Simulation summary

AsTe3 [R-3m, no. 166] by r2SCAN -> theoretical density 6.58 g/cc, energy above the convex hull of competing phases 124 meV per atom, energy of cohesion 2.30 eV/atom, density of states at the Fermi level 0.54 per eV per atom
SrMgO2 [P4/mmm] by r2SCAN -> theoretical density 4.28 g/cc, energy above the convex hull of competing phases 395 meV per atom, energy of cohesion 4.88 eV/atom
K2AsH [Cmcm] by r2SCAN -> theoretical density 2.04 g/cc, energy above the convex hull of competing phases -45 meV per atom, energy of cohesion 2.21 eV/atom
silver ditungstate (Ag2W2O7) [P-1, no. 2] by r2SCAN -> theoretical density 7.68 g/cc, energy above the convex hull of competing phases -7 meV per atom, energy of cohesion 5.52 eV/atom
Chevrel-phase Mo3Se4 by r2SCAN -> theoretical density 6.44 g/cc, energy above the convex hull of competing phases 38 meV per atom, energy of cohesion 4.46 eV/atom, density of states at the Fermi level 0.49 per eV per atom [experimental value: density = 6.81 g/cm³ (rhombohedral Chevrel phase)]
Sr3Ni6Sb4P2 [Immm] by r2SCAN -> theoretical density 6.68 g/cc, energy above the convex hull of competing phases 63 meV per atom, energy of cohesion 4.01 eV/atom, density of states at the Fermi level 0.63 per eV per atom
AuSb [Fm-3m, no. 225] by r²SCAN+rVV10 -> theoretical density 11.62 g/cc, energy above the convex hull of competing phases 32 meV per atom, energy of cohesion 3.31 eV/atom, density of states at the Fermi level 0.46 per eV per atom
NaInTe2 [I4/mcm] by r²SCAN+rVV10 -> theoretical density 5.29 g/cc, energy above the convex hull of competing phases -20 meV per atom, energy of cohesion 2.93 eV/atom